outward diffusion of Cl at the Al-terminated γ-TiAl(110) surface, indices of the four-atom cell, 1.5 Cl atoms/nm², from its most stable site up to 2.15 Å deep to that on the surface; RPBE + harmonic transition-state theory on rescaled rev-vdW-DF2 geometries and vibrations (remark: not checked against measurements; metastable, as a structure with a displaced host atom lies lower; the saddle leads to a state with a displaced host atom); log10 of the rate constant in s⁻¹ (200 °C) 11.6; log10 of the rate constant in s⁻¹ (300 °C) 11.8; log10 of the rate constant in s⁻¹ (400 °C) 12.1
hydrogenated amorphous silicon (a-Si:H) containing 10% hydrogen (H₁₂Si₁₀₈ supercell), reaction Si-H + H2S → Si-SH + H2 of one molecule with one Si-H bond, at one 1.49 Å bond picked as typical, with the attacked Si bonded to 2 H and 2 Si, and the leaving H to 1 Si; transition-state theory on r2SCAN+rVV10 (remark: not checked against measurements; a learned potential made the glass; may be several orders of magnitude too high; no tunnelling or back reaction); log10 of the rate constant in s⁻¹ (once the molecule is beside the bond, 25 °C) -10.3
outward nitrogen transport at the (100)-oriented copper surface, the most weakly bound atom of an adsorbed layer of 5.1 N atoms/nm² (3 per cell), with the others left on the surface, from its most stable site 2.15 to 4.3 Å deep to that up to 2.15 Å deep; RPBE + harmonic transition-state theory on rescaled rev-vdW-DF2 geometries and vibrations (remark: not checked against measurements); log10 of the rate constant in s⁻¹ (200 °C) 2.6; log10 of the rate constant in s⁻¹ (300 °C) 4.5; log10 of the rate constant in s⁻¹ (400 °C) 5.7
non-crystalline HfAl₂O₅, reaction Hf-O + H2 → Hf-H + H-O of one molecule with one Hf-O bond, at one 2 Å bond picked as typical, with the attacked Hf bonded to 7 O, and the leaving O to 1 Al and 2 Hf at angles of 103° and 121° to the bond; transition-state theory on r2SCAN+rVV10 (remark: not checked against measurements; a learned potential made the glass; the search is unsure in glasses with a metal; includes the molecule's move from another atom, where it may react more easily; the attacked bond doesn't fully break; no tunnelling or back reaction); log10 of the rate constant in s⁻¹ (once the molecule is beside the bond, 400 °C) 2.2; log10 of the rate constant in s⁻¹ (once the molecule is beside the bond, 900 °C) 6.6
non-crystalline GeSe, reaction Ge-Se + H2 → Ge-H + H-Se of one molecule with one Ge-Se bond, at one 2.38 Å bond picked as typical, with the attacked Ge bonded to 2 Se and 2 Ge, and the leaving Se to 2 Ge at an angle of 105° to the bond; transition-state theory on r2SCAN+rVV10 (remark: not checked against measurements; a learned potential made the glass; other bonds change too; may be several orders of magnitude too high; rough, as the saddle's unstable mode wasn't resolved; no tunnelling or back reaction); log10 of the rate constant in s⁻¹ (once the molecule is beside the bond, 25 °C) -7.7; log10 of the rate per bond in s⁻¹ (in equilibrium with the gas at 1 bar, 25 °C) -24.7
non-crystalline GeSe₂, reaction Se-Se + H2 → Se-H + H-Se of one molecule with one Se-Se bond, at one 2.34 Å bond picked as typical, with the attacked Se bonded to 1 Se and 1 Ge, and the leaving Se to 1 Se and 1 Ge at an angle of 102° to the bond; transition-state theory on r2SCAN+rVV10 (remark: not checked against measurements; a learned potential made the glass; other bonds change too; may be several orders of magnitude too high; no tunnelling or back reaction); log10 of the rate constant in s⁻¹ (once the molecule is beside the bond, 25 °C) -17.9; log10 of the rate per bond in s⁻¹ (in equilibrium with the gas at 1 bar, 25 °C) -26.6
non-crystalline TiSi₂O₆, reaction Si-O + NH3 → Si-NH2 + H-O of one molecule with one Si-O bond, at one 1.63 Å bond picked as typical, with the attacked Si bonded to 4 O, and the leaving O to 2 Si at an angle of 126° to the bond; transition-state theory on r2SCAN+rVV10 (remark: not checked against measurements; a learned potential made the glass; other bonds change too; may be several orders of magnitude too high; the search is unsure in glasses with a metal; includes the molecule's move from another atom, where it may react more easily; no tunnelling or back reaction); log10 of the rate constant in s⁻¹ (once the molecule is beside the bond, 25 °C) -25.3
methylated silica glass (SiCOH) with equal numbers of methyl groups and Si atoms (simulation cell Si₂₂C₂₂O₃₃H₆₆), reaction Si-O + H2S → Si-SH + H-O of one molecule with one Si-O bond, at one 1.65 Å bond picked for a low product, with the attacked Si bonded to 3 O and 1 C, and the leaving O to 2 Si at an angle of 128° to the bond; transition-state theory on r2SCAN+rVV10 (remark: not checked against measurements; the glass is a bond-switching model; may be several orders of magnitude too high; rough, as the saddle's unstable mode wasn't resolved; no tunnelling or back reaction); log10 of the rate constant in s⁻¹ (once the molecule is beside the bond, 25 °C) -21.0; log10 of the rate per bond in s⁻¹ (in equilibrium with the gas at 1 bar, 25 °C) -25.6